| formula | space group | functional | formation energy [eV per atom] |
|---|---|---|---|
| monoclinic CoMnV4O12 | C2, monoclinic | r2SCAN+U | -2.23 |